Simulation summary

formula & symmetry & system & functional & remark & result \\
\hline
NiAs-type CrSb(11-20) surface & - & 6.0 Å film & LDA & - & D(E) averaged from about 0.4 eV below to about 0.4 eV above E$_F$ 0.697 states/eV per atom; DOS spin polarization near E$_F$ 23.64 %; maximum spin magnetic moment on a single atom 3.822 μB \\
tetragonal CuIn$_2$O$_4$ & I4$_1$/amd & Li$_{\mathrm{i}}^{×}$ center, 28-atom cell & PBEsol & doubtful & D(E) averaged from about 0.4 eV below to about 0.4 eV above E$_F$ 0.450 states/eV per atom; DOS spin polarization near E$_F$ -65.22 %; total magnetization of the cell 3 μB \\
monoclinic Ir$_2$PtPdSi$_4$ & Pm & Pt$_{\mathrm{Pd}}^{×}$ center, 32-atom cell & MS2 & - & D(E) averaged from about 0.4 eV below to about 0.4 eV above E$_F$ 0.159 states/eV per atom \\
α-SnO & P4/nmm & Ga substituting for Sn, 1 in 16 & rVV10 & - & D(E) averaged from about 0.4 eV below to about 0.4 eV above E$_F$ 0.099 states/eV per atom \\
trigonal Sn$_3$CGe$_2$ & P3m1 & v$_{\mathrm{Sn}}^{×}$ center (next to 1 C), 24-atom cell & PBEsol & doubtful & D(E) averaged from about 0.4 eV below to about 0.4 eV above E$_F$ 0.331 states/eV per atom \\
hexagonal Zr$_3$Ti$_2$Si$_3$ & P6$_3$/mcm & Ag$_{\mathrm{Ti}}$ center, 1 in 8 & r2SCAN & - & D(E) averaged from about 0.4 eV below to about 0.4 eV above E$_F$ 0.564 states/eV per atom \\
tetragonal ScN & I4/mmm & C$_{\mathrm{N}}$ center, under -1% of biaxial strain in the (001) plane, 1 in 16 & PBEsol & doubtful & D(E) averaged from about 0.4 eV below to about 0.4 eV above E$_F$ 0.126 states/eV per atom \\
cubic Laves phase Au$_2$Bi & - & - & MS2 & doubtful & D(E) averaged from about 0.4 eV below to about 0.4 eV above E$_F$ 0.224 states/eV per atom \\
hexagonal SbVS$_4$ & P-6m2 & Hf$_{\mathrm{V}}$ center, 1 in 4 & PBE+D3(BJ) & - & D(E) averaged from about 0.4 eV below to about 0.4 eV above E$_F$ 0.454 states/eV per atom; DOS spin polarization near E$_F$ 5.74 %; total magnetization of the cell 3.452 μB; maximum spin magnetic moment on a single atom 1.024 μB \\
TaWS4 & P-6m2 & La substituting for Ta, 1 in 4 & optB88-vdW & - & D(E) averaged from about 0.4 eV below to about 0.4 eV above E$_F$ 0.262 states/eV per atom \\
orthorhombic AgTaS$_3$ & Cmcm & - & PBEsol & - & D(E) averaged from about 0.4 eV below to about 0.4 eV above E$_F$ 0.066 states/eV per atom \\
HfZr & P-6m2 & Mo substituting for Hf, 1 in 18 & PBEsol & - & D(E) averaged from about 0.4 eV below to about 0.4 eV above E$_F$ 1.060 states/eV per atom \\